With r2SCAN, we obtain for the (010) surface of SrWN3 in C2/m a γ_surf of 1.00 J/m^2.

Calculations on a TaTc(210) slab in Pm-3m, cubic with r2SCAN yield a γ_surf of 3.50 J/m^2.

With HSEsol, we obtain for CuAu-I InAlAs2 a calculated minimum direct band gap of 1.53 eV, a calculated electronic band gap E_g with SOC included of 1.42 eV, a crystallographic density D_x of 4.86 g cm⁻³ and a ΔE vs. competing phases of 11 meV per atom.

With r2SCAN, we obtain for tetragonal LaVO4 in I41/amd a shear elastic modulus of 35 GPa and a Young's modulus of elasticity of 95 GPa.

With r²SCAN+rVV10, we obtain for Rb2TiTeO6 in R3, rhombohedral a mean atomic volume of 15.7 Å³/atom.

With Boltzmann equation in r²SCAN, with Cd's mass set to 200.6, we obtain for wurtz-stannite Cu2CdSiS4 (temperature: 300, mass of: Cd, mass: 200.6) a share of κ_lat due to interband phonon tunnelling at 300 K (r2SCAN, Boltzmann equation, mass substitution on one element) of 4.07 %, a r2SCAN BTE 4ph share of heat-carrying phonon scattering at T = 300 K with mass substitution on one element of 13.4 %, a mean free path above which phonons carry half of the heat at 300 K (Boltzmann transport equation, r²SCAN, altered mass for one element) of 166.2 nm, a κ_ph,a (300 K, r2SCAN BTE, modified mass for one atomic species) of 3.65 W/mK, a r2SCAN lattice thermal conductivity κ_lat in the b direction at 300 K from the Boltzmann transport equation with one element's mass altered of 2.62 W/mK and a κ_ph ∥ c (300 K, phonon BTE, DFT-r2SCAN, modified mass for one element) of 3.35 W/mK.

Calculations on BaCaSn in Pnma, orthorhombic with HSE06 yield a calculated minimum direct band gap of 0.69 eV.

With HSEsol, we obtain for CdAlSbTe in R3m, rhombohedral (remark: without LO-TO splitting) a highest-frequency Γ mode without LO–TO splitting of 311 cm⁻¹.

With rev-vdW-DF2, we obtain for Sr2O(CN2) in Ibam a net magnetic moment μ of 0.00 Bohr magnetons per atom.

With r2SCAN, we obtain for CdGaAsS in R3m, rhombohedral an electronic contribution to the dielectric constant from r2SCAN of 8.33.

Calculations on HoCoGe3 in I4mm, tetragonal with r²SCAN with the coupling to phonons yield a linear specific heat coefficient at the r2SCAN level of 4.46 mJ/(mol K²).

With r2SCAN, we obtain for SrMn2As2 in I4/mmm, tetragonal (remark: without scattering by spins) a lattice thermal conductivity along the a axis at 300 K from the Boltzmann transport equation with r2SCAN of 4.03 W/mK, a lattice thermal conductivity along the b axis at 300 K (BTE, r2SCAN) of 4.03 W/mK, a c-axis lattice thermal conductivity at 300 K from the Boltzmann transport equation with r2SCAN of 1.82 W/mK, an average lattice thermal conductivity κ_L at 300 K without isotope scattering (Boltzmann transport equation, r2SCAN) of 3.30 W/mK and a lattice thermal conductivity along the most conductive direction at 300 K (BTE, r2SCAN) of 4.03 W/mK.